Crystal & Case & Functional & Remark & lg(k/s⁻¹) per bond from Eyring theory at 80 °C and c(preassociated etchant) = 1 mol/L \\
\hline
Si–N bond-breaking reaction of Si(NH$_{2}$)$_{3}$-N(SiH$_{3}$)$_{2}$ (a cluster representing silicon nitride) with HF and acetic acid in water & microsolvated by 3 additional H2O, c(preassociated etchant) = 1 mol/L, associative path & ωB97M-V/C-PCM//B3LYP-D4 & this method missed its lab check; the change with temperature is unreliable; probably overstates the barrier, as another protonated group would leave first; another path, with a much lower barrier, may be taken instead; ωB97M-V's Si-N barriers are far below those from measured etch rates & -0.5 \\